[r2SCAN+U ΔSCF] LaLuO₃ (space group No. 62): ΔE_Stokes(Ce³⁺) = 0.49 eV
[r2SCAN+rVV10] Cu3GaTe4 (space group Pmn21): total magnetic moment per atom = 0.0 Bohr magnetons per atom